- wurtzite AlN (P6₃mc), lithium-vacancy pair (Li_Al–V_N), charge +2, spin 1/2, about Cs symmetry, nucleus: N with 4 Al at 1.87 to 1.90 Å, 2.91 Å from the atom with the most spin: r²SCAN on HSE06 geometries (remark: in a test radical the isotropic part was over 25% off the all-electron value) isotropic hyperfine parameter A_iso of ¹⁴N 3.24 MHz, nitrogen-14 anisotropic hyperfine parameter (A∥ − a)/2 2.60 MHz